DFT results

At the r2SCAN level, near-interface H interstitial in SiO₂/Si(111) (on the a-SiO₂ side, 2.0 Å from interface 1, bonds: 1 O at charge +1, 1 Si at charge -1) (remark: one site in one model; its rebonding leaves an atom further out short of a bond; the defect moves or rebonds away from this site; its depth differs with its charge; the same calculation in HSE06 missed its lab check) shows an effective Hubbard correlation energy U of the defect at charge 0 of 0.64 eV.

According to HSE06, interstitial O near the interface of SiO₂ on the polar faces of GaN (0.2 Å into the GaN from interface 1, the Ga face, (0001), of GaN against SiO2, bonded to 4 Ga at charge +2, bonded to 3 Ga at charge -2) (remark: one site in one model; includes a wider rearrangement of the stack; the defect moves or rebonds away from this site; not converged with the cell's size; its depth differs with its charge; this method missed its lab check) has an effective Hubbard correlation energy U of the defect at charge 0 of 0.87 eV.

According to HISS, near-interface H interstitial in GeO₂/Ge(111) (depth of 2.2 Å in amorphous GeO₂ from interface 1, 1 O neighbor(s) in charge state +1, 1 O neighbor(s) in charge state -1) (remark: one site in one model; includes a wider rearrangement of the stack; the H stays a proton, with its electrons on the stack's own atoms; the same calculation in HSE06 missed its lab check) has an effective Hubbard correlation energy U of the defect at charge 0 of -0.22 eV.

At the HISS level, interstitial Zn near the interface of amorphous SiO₂ on amorphous InGaZnO₄ (model 2) (depth of 0.7 Å in amorphous SiO₂ from interface 1, 4 O neighbor(s) in charge state +2, 4 O neighbor(s) in charge state 0) (remark: one site in one model; includes a wider rearrangement of the stack; not converged with the cell's size; the same calculation in HSE06 missed its lab check) shows an effective Hubbard correlation energy U of the defect at charge +1 of -0.94 eV.

According to HISS, near-interface H interstitial in HfO₂/Si(001) (interface 2, lower Si (001) face/HfO₂, 7.9 Å on the Si side, 2 Si coordination for charge +1, 1 Si coordination for charge -1) (remark: one site in one model; its depth differs with its charge; the same calculation in HSE06 missed its lab check) has an effective Hubbard correlation energy U of the defect at charge 0 of -0.09 eV.

At the HISS level, an interstitial O2 molecule in amorphous In-Ga-Zn oxide (In:Ga:Zn = 2:1:2) (mean over sites beside voids) (remark: a learned potential made the glass; not checked against measurements, and a related check on crystals missed) shows a correlation energy U including structural relaxation of 0.10 eV.

At the HSE06+D3(BJ) level, S_O near the interface of monolayer WS₂ capped with amorphous HfO₂ (at a depth of 3.0 Å in amorphous HfO₂ from interface 1, 3-fold coordinated by Hf) (remark: one site in one model; includes a wider rearrangement of the stack; not converged with the cell's size; this method missed its lab check) shows an effective Hubbard correlation energy U of the defect at charge +3 of -1.73 eV, an effective Hubbard correlation energy U of the defect at charge +2 of 1.98 eV and an effective Hubbard correlation energy U of the defect at charge +1 of -2.33 eV.

At the HISS level, a regular O atom (as a self-trapping site) near the interface of amorphous HfO2 on amorphous InGaZn4O7 (at a depth of 3.6 Å in amorphous HfO₂ from interface 2, 3-fold coordinated by Hf) (remark: one site in one model; not converged with the cell's size; the same calculation in HSE06 missed its lab check) shows an effective Hubbard correlation energy U of the defect at charge +1 of 0.19 eV.

According to TASK, an interstitial O defect in the near-interface region of a SiO₂/4H-SiC(112̄0) stack (depth of 0.6 Å in amorphous SiO₂ from interface 1, 2 Si neighbor(s) in charge state +2, 2 Si neighbor(s) in charge state -2) (remark: one site in one model; its rebonding leaves an atom further out short of a bond; the defect moves or rebonds away from this site; its depth differs with its charge; the same calculation in HSE06 missed its lab check) has an effective Hubbard correlation energy U of the defect at charge 0 of 1.81 eV.

According to HISS, near-interface H interstitial in Si₃N₄/Si(111) (interface 2, 2.4 Å deep in Si, 1 bonded Si neighbours when charged +1, 1 when charged -1) (remark: one site in one model; the same calculation in HSE06 missed its lab check) has an effective Hubbard correlation energy U of the defect at charge 0 of -0.61 eV.

At the TASK level, a vacant arsenic site near the boundary between the Al₂O₃ overlayer and indium-terminated InAs(001) (depth 5.1 Å into InAs from interface 1 (top cation-terminated InAs(001)/Al₂O₃ interface), bonded to 4 In) (remark: one site in one model; the same calculation in HSE06 missed its lab check) shows an effective Hubbard correlation energy U of the defect at charge 0 of -0.06 eV and an effective Hubbard correlation energy U of the defect at charge -1 of 0.66 eV.

According to TASK, interstitial O near the interface of amorphous HfO2 on amorphous SiO2 (1.0 Å into the amorphous HfO2 from interface 2, bonded to 2 Hf + 1 O at charge +2, bonded to 2 Hf + 1 Si at charge -2) (remark: one site in one model; the defect moves or rebonds away from this site; not converged with the cell's size; the same calculation in HSE06 missed its lab check) has an effective Hubbard correlation energy U of the defect at charge -1 of -0.53 eV.

According to TASK, a silicon vacancy close to the Si(001)/Si₄O₅N₂ interface (depth 1.0 Å in Si (interface 1), 1 O + 3 Si coordination) (remark: one site in one model; a nearby site is lower; a lower state of another sort isn't counted; the same calculation in HSE06 missed its lab check) has an effective Hubbard correlation energy U of the defect at charge 0 of 0.97 eV.

According to HSE06, an In vacancy close to the interface between HfO₂ and the In-terminated InAs(001) surface (within the InAs layer, 0.2 Å from its lower (001) face (cation-terminated) adjoining HfO₂ at interface 2, first shell 2 As + 3 O) (remark: one site in one model; includes a wider rearrangement of the stack; the defect moves or rebonds away from this site; not converged with the cell's size; this method missed its lab check) has an effective Hubbard correlation energy U of the defect at charge -2 of 0.02 eV.

At the r2SCAN level, interstitial H near the interfaces of the Hf₀.₅Zr₀.₅O₂/SiO₂ stack on Si(001) (depth 0.6 Å in the amorphous SiO₂, from interface 2 (the first interface between SiO₂ and Hf₀.₅Zr₀.₅O₂), 1 O neighbours in charge state +1, 1 Hf in charge state -1) (remark: one site in one model; the H stays a proton, with its electrons on the stack's own atoms; its depth differs with its charge; the same calculation in HSE06 missed its lab check) shows an effective Hubbard correlation energy U of the defect at charge 0 of -1.64 eV.

At the HSE06 level, interstitial oxygen close to the interface of o-Hf₀.₅Zr₀.₅O₂(100) with amorphous Al₂O₃ (4.7 Å into the orthorhombic Hf0.5Zr0.5O2 from interface 2, bonded to 1 Hf + 2 Zr at charge 0, bonded to 2 Hf + 2 Zr at charge -2) (remark: one site in one model; the defect moves or rebonds away from this site; its depth differs with its charge; this method missed its lab check) shows an effective Hubbard correlation energy U of the defect at charge -1 of -1.06 eV.

According to r2SCAN, C in place of Si close to the boundary between the Al₂O₃ film and the 4H-SiC(0001) substrate (4H-SiC (0001) (Si face) against Al₂O₃, interface 1, 1.0 Å deep on the 4H-SiC side, C_3O_1 site) (remark: one site in one model; includes a wider rearrangement of the stack; not converged with the cell's size; an unsure charge correction; the same calculation in HSE06 missed its lab check) has an effective Hubbard correlation energy U of the defect at charge -1 of -1.78 eV.

According to r2SCAN+rVV10, interstitial H near the interface of amorphous HfO2 on monolayer WSe2 (0.3 Å into the monolayer WSe2 from interface 2, bonded to 1 O at charge +1, bonded to 1 Se at charge -1) (remark: one site in one model; includes a wider rearrangement of the stack; the defect moves or rebonds away from this site; its depth differs with its charge; the same calculation in HSE06 missed its lab check) has an effective Hubbard correlation energy U of the defect at charge 0 of -2.16 eV.

At the HSE06 level, N substituting for O near the a-Al₂O₃/a-In₃GaZn₂O₈ interface (at a depth of 5.3 Å in amorphous Al₂O₃ from interface 1, 4-fold coordinated by Al) (remark: one site in one model; this method missed its lab check) shows an effective Hubbard correlation energy U of the defect at charge 0 of 0.52 eV.

According to HSE06, an O vacancy near the interface of amorphous Y2O3 on amorphous SiO2 (1.7 Å into the amorphous Y2O3 from interface 1, at a site bonded to 4 Y) (remark: one site in one model; not converged with the cell's size; a lower structure may be missing; this method missed its lab check) has an effective Hubbard correlation energy U of the defect at charge +1 of -0.61 eV.

At the HISS level, O_i point defect near the interface of a-HfO₂ on a-InGaZnO₄ (interface #1, 1.6 Å into a-InGaZnO₄, bonds: In ×1, O ×1, Zn ×1 for charge 0 and Hf ×1, In ×1, Zn ×1 for charge -2) (remark: one site in one model; includes a wider rearrangement of the stack; not converged with the cell's size; the same calculation in HSE06 missed its lab check) shows an effective Hubbard correlation energy U of the defect at charge -1 of -1.01 eV.

At the HISS level, interstitially incorporated H close to where an amorphous HfO₂ film meets a single layer of MoS₂ (0.4 Å deep on the ML MoS₂ side of interface 2, +1 charge state bonded to 1 O, -1 charge state bonded to 1 Hf) (remark: one site in one model; the same calculation in HSE06 missed its lab check) shows an effective Hubbard correlation energy U of the defect at charge 0 of -2.35 eV.

At the r2SCAN level, P_In near the Al₂O₃/In-terminated InP(001) interface (d = 0.9 Å from interface 1 on the InP side, upper InP (001) face with cation termination contacting Al₂O₃, 2×O + 2×P coordination) (remark: one site in one model; includes a wider rearrangement of the stack; not converged with the cell's size; the same calculation in HSE06 missed its lab check) shows an effective Hubbard correlation energy U of the defect at charge -1 of 0.19 eV.

At the HISS level, an Al vacancy near the interface of Al2O3 on Al0.25Ga0.75N(0001) (0.8 Å into the Al0.25Ga0.75N from interface 1, the Ga face, (0001), of Al0.25Ga0.75N against Al2O3, at a site bonded to 3 N + 1 O) (remark: one site in one model; includes a wider rearrangement of the stack; not converged with the cell's size; a broken-symmetry spin state; the same calculation in HSE06 missed its lab check) shows an effective Hubbard correlation energy U of the defect at charge +1 of 0.64 eV and an effective Hubbard correlation energy U of the defect at charge 0 of -1.01 eV.

At the HSE06 level, O_i point defect near the interface of a-Al₂O₃ on a-SiO₂ (interface 1, 3.4 Å into a-Al₂O₃, charge +1: bonded to 1 O + 1 Si, charge -2: bonded to 2 Si) (remark: one site in one model; the defect moves or rebonds away from this site; its depth differs with its charge; this method missed its lab check) shows an effective Hubbard correlation energy U of the defect at charge 0 of 2.03 eV.

At the HISS level, a vacant indium site near the boundary between the Al₂O₃ overlayer and arsenic-terminated In₀.₅Ga₀.₅As(001) (In₀.₅Ga₀.₅As side of interface 2, 8.4 Å in, lower (001) face of In₀.₅Ga₀.₅As with As termination against Al₂O₃, 4 As first neighbours) (remark: one site in one model; the defect moves or rebonds away from this site; a broken-symmetry spin state; the same calculation in HSE06 missed its lab check) shows an effective Hubbard correlation energy U of the defect at charge -1 of 0.36 eV.

At the HSE06 level, a Ge vacancy near the interface of SiO2 on Si0.75Ge0.25(001) strained to Si (2.1 Å into the Si0.75Ge0.25 from interface 1, at a site bonded to 1 Ge + 3 Si) (remark: one site in one model; the defect moves or rebonds away from this site; includes a wider rearrangement of the stack; its rebonding leaves an atom further out short of a bond; not converged with the cell's size; this method missed its lab check) shows an effective Hubbard correlation energy U of the defect at charge +1 of 0.13 eV.

According to r2SCAN, an O vacancy near the interface of HfSiO4 on Si(001) (5.6 Å into the amorphous HfSiO4 from interface 1, the upper (001) face of Si against HfSiO4, at a site bonded to 1 Hf + 1 Si) (remark: one site in one model; not converged with the cell's size; a lower structure may be missing; the same calculation in HSE06 missed its lab check) has an effective Hubbard correlation energy U of the defect at charge +1 of -0.07 eV.

At the DD-PBE0 level, O interstitial in amorphous In-Ga-O (In:Ga = 3:1) (site where the 0 charge state forms a peroxide anion, each O coordinated to two In, at 2.09 and 2.23 Å for one O and 2.20 and 2.22 Å for the other) (remark: a learned potential made the glass; not checked against measurements, and a related check on crystals missed; a single hole may be bound too weakly; one site in one model) shows a correlation energy U including structural relaxation of -0.95 eV.

According to HSE06, a germanium vacancy close to the Ge(001)/Al₂O₃ interface (Ge side of interface 1 (upper Ge(001) face adjoining Al₂O₃), depth 3.3 Å, site with 4 Ge neighbors) (remark: one site in one model; includes a wider rearrangement of the stack; the defect moves or rebonds away from this site; its rebonding leaves an atom further out short of a bond; not converged with the cell's size; a charge may be bound only by the small cell; this method missed its lab check) has an effective Hubbard correlation energy U of the defect at charge 0 of 0.72 eV and an effective Hubbard correlation energy U of the defect at charge -1 of 0.09 eV.

At the HISS level, an Al vacancy near the interface of SiO₂ on the polar faces of Al₀.₂₅Ga₀.₇₅N (3.1 Å deep in Al₀.₂₅Ga₀.₇₅N, measured from interface 1 (metal-polar (0001) face of Al₀.₂₅Ga₀.₇₅N against SiO₂), 4 N neighbours) (remark: one site in one model; not converged with the cell's size; the same calculation in HSE06 missed its lab check) shows an effective Hubbard correlation energy U of the defect at charge -1 of 0.68 eV.

At the TASK level, interstitial H near SiO₂ on Si-strained Si₀.₅Ge₀.₅(001) (on the a-SiO₂ side, 1.1 Å from interface 2, bonds: 1 O at charge +1, 1 Si at charge -1) (remark: one site in one model; its rebonding leaves an atom further out short of a bond; the same calculation in HSE06 missed its lab check) shows an effective Hubbard correlation energy U of the defect at charge 0 of 0.59 eV.